Calculated properties

- La2FeIr4Sn3 (P-4m2, no. 115): mBEEF net magnetic moment 0.3 μB per atom
- BaCuF6 (R-3m, no. 166): DFT-PBEsol (remark: doubtful) net magnetic moment 0.1 μB per atom
- SrCrS2 (P4/nmm, no. 129), on the lattice of BaCrS2: DFT (LDA) net magnetic moment 0.9 μB per atom
- Cs2RhCl5 (P4/mmm, no. 123): WC net magnetic moment 0.0 μB per atom